First-principles data

crystal  space group  system  experiment  functional  computed band-gap energy [eV]
C4H7BrINTe2  Cc  -1% uniaxial strain along [001]  -  PBE0-1/3  3.99
tetragonal Gd2 S2 Te1  I4/mmm  -  -  HSE  1.05
orthorhombic Au1 Ca1 La1 S1 Se2  Cmcm  at 2 GPa  -  HSE  1.95
hexagonal YSeF (yttrium selenide fluoride)  P6$_{3}$/mmc  -  -  GGA-PBEsol  1.68
trigonal Cd1 Ge1 O6 Te1  P312  -  -  MN15  5.75
cubic Cs$_{3}$BiBr$_{6}$ (cesium hexabromobismuthate(III))  Fm$\bar{3}$m  -  -  HSE  4.26
trigonal Ag2 Cu3 Pd1 Sn6  P3m1  uniaxial strain ε = -1% along [0001]  -  vdW-DF-cx  0.00
orthorhombic Ca2 Co2 Cu1  Immm  parallel spins  -  HSE12s  0.00
ZnO (zinc(II) oxide)  -  -1.2% biaxial strain parallel to (10$\bar{1}$0)  unstrained ZnO (P63mc): band gap 3.4 eV (298 K)  SCAN+rVV10  1.14
monoclinic La5 Sb6 Sc1  C2/m  -  -  HSE  0.00
CsSbF4  C2  -  -  DD-r2SCANH  7.97
tetragonal C$_{5}$H$_{12}$Te$_{4}$  I$\bar{4}$  -  -  LDA  2.21